Simulation summary

PET-MAD-S 1.6 (machine-learned potential) run on As3 Au4 Ba2 P1 Sr2 (C2, No. 5) finished: polycrystalline transverse sound velocity = 1.921 km s⁻¹, Debye temperature from elastic constants = 215.5 K
PET-MAD-S 1.6 (machine-learned potential) run on Al2 S2 Se1 (Cc, No. 9) finished: polycrystalline transverse sound velocity = 2.860 km s⁻¹, Debye temperature from elastic constants = 331.2 K
PET-OMat-S (machine-learned potential) run on Ag3 Co3 Ni1 Ru1 (P1, No. 1) finished: polycrystalline transverse sound velocity = 2.233 km s⁻¹, Debye temperature from elastic constants = 310.8 K
r²SCAN run on MgTl2SiTe3Se (Cm) finished: polycrystalline transverse sound velocity = 1.405 km s⁻¹, Debye temperature from elastic constants = 147.5 K
PET-OMat-S (machine-learned potential) run on N4 Ti1 V8 Zr3 (I4mm, No. 107) finished: polycrystalline transverse sound velocity = 3.444 km s⁻¹, Debye temperature from elastic constants = 490.7 K
GGA-PBEsol run on Cd4 Hg1 S4 Se1 (Cm, No. 8) finished: polycrystalline transverse sound velocity = 1.735 km s⁻¹, Debye temperature from elastic constants = 197.9 K
PET-MAD-S 1.6 (machine-learned potential) run on Ag1 Cu3 Hg2 Sn2 Te8 (C2, No. 5) finished: polycrystalline transverse sound velocity = 1.586 km s⁻¹, Debye temperature from elastic constants = 168.2 K
GGA-PBEsol run on Fe7Ir (I4/mmm) finished: polycrystalline transverse sound velocity = 3.022 km s⁻¹, Debye temperature from elastic constants = 444.8 K
PET-OMAD-S+D3(BJ) (machine-learned potential) run on La2 P2 S1 Se1 (Pnma, No. 62) finished: polycrystalline transverse sound velocity = 2.158 km s⁻¹, Debye temperature from elastic constants = 253.7 K
GGA-PBEsol run on CsTiSeS2 (P-1) finished: polycrystalline transverse sound velocity = 1.440 km s⁻¹, Debye temperature from elastic constants = 154.3 K
MACE-MPA-0 (machine-learned potential) run on Hf1 Si4 Ta2 W2 Zr3 (Pm, No. 6) finished: polycrystalline transverse sound velocity = 3.214 km s⁻¹, Debye temperature from elastic constants = 411.8 K
PET-MAD-S 1.6 (machine-learned potential) run on Cd1 Ga4 In3 Zn4 (I4mm, No. 107) finished: polycrystalline transverse sound velocity = 1.288 km s⁻¹, Debye temperature from elastic constants = 161.8 K
r²SCAN run on Y2ScNiZn2 (P2/m) finished: polycrystalline transverse sound velocity = 2.634 km s⁻¹, Debye temperature from elastic constants = 321.3 K
bond-order (force field) run on Zn5Cd3Te8 (P1) finished: polycrystalline transverse sound velocity = 1.238 km s⁻¹, Debye temperature from elastic constants = 125.0 K
GGA-PBEsol run on Fe5 Pd4 Pt1 (P4/mmm, No. 123) finished: polycrystalline transverse sound velocity = 2.916 km s⁻¹, Debye temperature from elastic constants = 409.6 K
SevenNet-0 (machine-learned potential) run on As1 C6 P2 Se3 Zr12 (P-62m, No. 189) finished: polycrystalline transverse sound velocity = 3.420 km s⁻¹, Debye temperature from elastic constants = 446.5 K
PET-OMat-S (machine-learned potential) run on C2 Co1 Fe3 Mn2 Sc2 (Fmmm, No. 69) finished: polycrystalline transverse sound velocity = 3.440 km s⁻¹, Debye temperature from elastic constants = 508.4 K
PET-MAD-S 1.6 (machine-learned potential) run on As1 Na4 P1 Rb2 (Pmm2, No. 25) finished: polycrystalline transverse sound velocity = 2.003 km s⁻¹, Debye temperature from elastic constants = 212.5 K
MACE-MPA-0 (machine-learned potential) run on Al16 Cu1 Rh1 Ru6 (C2/m, No. 12) finished: polycrystalline transverse sound velocity = 3.542 km s⁻¹, Debye temperature from elastic constants = 490.1 K
PET-OMat-S (machine-learned potential) run on Ba1 Cd1 Cs2 S4 Zn1 (Cm, No. 8) finished: polycrystalline transverse sound velocity = 1.564 km s⁻¹, Debye temperature from elastic constants = 162.3 K
MACE-MPA-0 (machine-learned potential) run on In2FeCo9N3 (P-3m1) finished: polycrystalline transverse sound velocity = 3.135 km s⁻¹, Debye temperature from elastic constants = 470.0 K
GGA-PBEsol run on KBaMo6Te6 (P-6) finished: polycrystalline transverse sound velocity = 1.963 km s⁻¹, Debye temperature from elastic constants = 220.6 K
PET-MAD-S 1.6 (machine-learned potential) run on As3 Ba8 H4 Sb1 (I4mm, No. 107) finished: polycrystalline transverse sound velocity = 1.925 km s⁻¹, Debye temperature from elastic constants = 205.9 K
PET-OMat-S (machine-learned potential) run on Nb2TaMo2W4 (C2/m) finished: polycrystalline transverse sound velocity = 2.495 km s⁻¹, Debye temperature from elastic constants = 326.3 K
SevenNet-l3i5 (machine-learned potential) run on Co3 Ni2 Ru1 Ta2 (Cmmm, No. 65) finished: polycrystalline transverse sound velocity = 2.197 km s⁻¹, Debye temperature from elastic constants = 316.4 K
MACE-MPA-0 (machine-learned potential) run on TaNbMo2As8 (Pm) finished: polycrystalline transverse sound velocity = 3.188 km s⁻¹, Debye temperature from elastic constants = 405.7 K
r²SCAN run on La1 O6 Y3 (Cm, No. 8) finished: polycrystalline transverse sound velocity = 2.731 km s⁻¹, Debye temperature from elastic constants = 377.1 K
r²SCAN run on Ag1 Au1 Ga4 Pt2 (Pm, No. 6) finished: polycrystalline transverse sound velocity = 1.839 km s⁻¹, Debye temperature from elastic constants = 240.4 K
GGA-PBEsol run on K2 Pb1 Se1 Te1 (P2₁/m, No. 11) finished: polycrystalline transverse sound velocity = 1.208 km s⁻¹, Debye temperature from elastic constants = 117.5 K
PET-OMAD-S+D3(BJ) (machine-learned potential) run on Be2 Cd1 S4 Te4 Zn5 (Cm, No. 8) finished: polycrystalline transverse sound velocity = 2.314 km s⁻¹, Debye temperature from elastic constants = 275.3 K
PET-OMat-S (machine-learned potential) run on Al1 Ce1 Ni1 Si3 (Cmcm, No. 63) (remark: doubtful: it relaxed to a cell whose proportions differ from the given one's by over 8%) finished: polycrystalline transverse sound velocity = 2.827 km s⁻¹, Debye temperature from elastic constants = 371.4 K
PET-OMAD-S (machine-learned potential) run on InGa2BP4 (Pm) finished: polycrystalline transverse sound velocity = 3.320 km s⁻¹, Debye temperature from elastic constants = 413.8 K